DFT results

HgTe (space group #216), (001) plane strained biaxially by +2.4% by r2SCAN => lowest zone-centre optic mode frequency (negative when imaginary) 94.35 cm-1
ottemannite (Sn₂S₃), +0.5% strain applied along the [010] axis by HSE06 => lowest zone-centre optic mode frequency (negative when imaginary) 22.92 cm-1
HgZn3Se2Te2 (space group R3m), +1% uniaxial strain along [1-100] by PBEsol => lowest zone-centre optic mode frequency (negative when imaginary) 19.86 cm-1
YScCu (space group #107) by HSEsol => lowest zone-centre optic mode frequency (negative when imaginary) 115.8 cm-1
Cs3NaAu4 (space group Pm-3m) by PBEsol (remark: doubtful: two programs disagree under PBEsol) => lowest zone-centre optic mode frequency (negative when imaginary) -58.76 cm-1
KLi2F3 (space group Immm), +1.6% biaxial strain in the (010) plane by PBEsol => lowest zone-centre optic mode frequency (negative when imaginary) 116.6 cm-1
ZrTa2C (space group Cmmm) by optPBE-vdW => lowest zone-centre optic mode frequency (negative when imaginary) 105.3 cm-1
La₂Rh₂Ag (space group #10), (001) plane strained biaxially by -2.4% by PET-MAD-S 1.6 (machine-learned potential) => lowest zone-centre optic mode frequency (negative when imaginary) 57.06 cm-1
Cd₂Zn₂STe₂Se (space group #6) by LDA => lowest zone-centre optic mode frequency (negative when imaginary) 29.91 cm-1
Ga₂Al₃PSb₄ (space group #160), strained +3% in shear between [0001] and [112̄0] by r2SCAN => lowest zone-centre optic mode frequency (negative when imaginary) 38.27 cm-1
Ti₃HfC₃N (space group #38) by PBEsol => lowest zone-centre optic mode frequency (negative when imaginary) 183.3 cm-1, electron-phonon interaction constant lambda 0.365, electron mean free path at room temperature 9.527 nm
LuTeF (space group #166) by HSE06 => lowest zone-centre optic mode frequency (negative when imaginary) 18.14 cm-1
La₂Rh (space group #166), (0001) plane strained biaxially by -2.4% by r2SCAN => lowest zone-centre optic mode frequency (negative when imaginary) 60.13 cm-1
AsTeS₂ (space group #1) by r²SCAN+D3(BJ) => lowest zone-centre optic mode frequency (negative when imaginary) 42.20 cm-1
TaNi (space group #129) by HISS => lowest zone-centre optic mode frequency (negative when imaginary) 150.8 cm-1
NbPd (space group P4/nmm) by r2SCAN => lowest zone-centre optic mode frequency (negative when imaginary) 132.9 cm-1